{"formula": "cubic iridium monosilicide (IrSi)", "sg": "Pm-3m, #221", "xc": "r2SCAN meta-GGA", "D(E) averaged from about 0.2 eV below to about 0.2 eV above EF [states/eV per atom]": 1.122, "mean carrier speed at the Fermi energy [10⁵ m/s]": 3.327}
{"formula": "Al2Se5", "sg": "C2/m", "case": "at 1.5 GPa", "xc": "rVV10", "average electron effective mass [m_0]": 0.22}
{"formula": "LaPtGaN", "sg": "P4/nmm", "xc": "HSE06 hybrid DFT", "remark": "doubtful: it includes the strain energy of another functional's geometry", "heat of formation [eV atom⁻¹]": -1.13}
{"formula": "MgAl2PbO6", "sg": "R3", "case": "on the lattice of MgAl2GeO6", "xc": "MACE-MPA-0 (machine-learned potential)", "bulk modulus K [GPa]": 264}
{"formula": "tetragonal In2Rh4HfSi", "sg": "P4/mmm, #123", "case": "-2% biaxial strain in the (001) plane", "xc": "HSEsol", "remark": "doubtful", "E_strain [meV/atom]": 12.19}
{"formula": "orthorhombic C2H10N2Se5", "sg": "P21212, #18", "xc": "r2SCAN+D3(BJ)", "heat of formation [eV atom⁻¹]": -0.06}
{"formula": "NiAs-type scandium monotelluride", "case": "-2.4% uniaxial strain along [11-20], other dimensions held", "xc": "PBEsol+SOC", "remark": "doubtful", "mean carrier speed at the Fermi energy [10⁵ m/s]": 2.970}
{"formula": "orthorhombic Ni2CoFe", "sg": "Pmm2, #25", "case": "+2.25% shear strain between [001] and [100]", "xc": "MACE-MPA-0 (machine-learned potential)", "E_strain [meV/atom]": 2.312, "shearing stress (τ) [GPa]": 2.937}